Computed values

According to rev-vdW-DF2, In on W's site in free-standing monolayer 2H-WSe2 has a most stable charge with Fermi level in mid gap of 0.00 e.